When the reaction in water with HF and Zr(OH)3(OZr(OH)3) as reactants and ZrF(OH)3 and Zr(OH)4 as products (solutes in molecular (undissociated) form, 1 M in pure water, implicit solvation only) is calculated with ωB97M-V/C-PCM//B3LYP-D4 (remark: checked against only a few measurements), the Gibbs energy of reaction at 25 °C is -50.4 kJ/mol.